Within RPBE, CdHgSe2 (P3m1) (-1.2% uniaxial strain along [1-100]) is found to have a computed energy band gap of 0.00 eV.

Within HSE06@PBE, NaLiTa₂O₄ (sodium lithium tantalum oxide) (P3̄m1, no. 164) (-0.8% (0001) biaxial strain) is found to have a computed energy band gap of 2.47 eV.

the Co-Cu compound CoCu (P6₃/mmc, no. 194) (ε_[11̄00] = +0.8%, uniaxial) was studied in MACE-MPA-0 (machine-learned potential), where its mean atomic volume equals 11.5 Å³/atom.

SrZrO₃ (strontium zirconium oxide) (Imma, no. 74) was studied in GGA-PBEsol (remark: doubtful), where its directional harmonic mean hole mass ⟨1/m_h*⟩⁻¹ equals 2.233 m0.